Calculated properties

Li$_{3}$AuSe$_{2}$ (Ibam, No. 72) by HSE06 → calculated band gap 2.86 eV
AlBS$_{3}$ (P$\bar{1}$, No. 2) by HSEsol → calculated band gap 3.22 eV
CeIrGa (P4/nmm, No. 129) by r2SCAN → calculated band gap 0.00 eV
NaIO$_{4}$ (sodium periodate) (Pbcn, No. 60) by r2SCAN → calculated band gap 1.71 eV
As (arsenic) (I4/mmm, No. 139) by PBE → calculated band gap 0.00 eV [experimental value: As (amorphous): band gap = 1.18 eV (300 K)]
RbLi2BaH5 (P4/mmm) by PBE → calculated band gap 1.93 eV
TiCrP (Pnma), no spin by r2SCAN → calculated band gap 0.00 eV
BaMg$_{4}$SiP$_{2}$ (P4/mmm, No. 123) by HSE06 → calculated band gap 0.92 eV
Rb$_{3}$IrO$_{2}$ (P4$_{2}$/mnm, No. 136) by r2SCAN → calculated band gap 1.53 eV
Cs$_{3}$K$_{2}$Co$_{2}$F$_{12}$ (Pm, No. 6) by r2SCAN+U → calculated band gap 0.74 eV
K$_{2}$CuNbS$_{4}$ (Fddd, No. 70) by r2SCAN → calculated band gap 1.74 eV
ZrGa$_{3}$ (P6$_{3}$/mmc, No. 194) by r2SCAN → calculated band gap 0.00 eV [experimental value: ZrGa3 (I4/mmm): band gap = 0 eV (a metal, no gap)]
AgGaSi$_{2}$P$_{4}$ (Pm, No. 6) by HSEsol → calculated band gap 0.00 eV
Ca$_{2}$MgWO$_{6}$ (calcium magnesium tungstate) (I4/m, No. 87) by HSE06 → calculated band gap 4.77 eV
Lu$_{3}$ScTe$_{6}$ (C2/m, No. 12) by HSE06 → calculated band gap 1.22 eV
Na$_{4}$TiS$_{4}$ (P$\bar{4}$2$_{1}$c, No. 114) by HSE06 → calculated band gap 3.37 eV